Computed values

DFT-r2SCAN gives a (01-11)-oriented surface of sodium barium telluride Na2BaTe2 (P-3m1) a surface energy γ of 0.26 J/m2.
DFT-r2SCAN gives a dhcp lanthanum(20-21) slab a surface energy γ of 0.79 J/m2.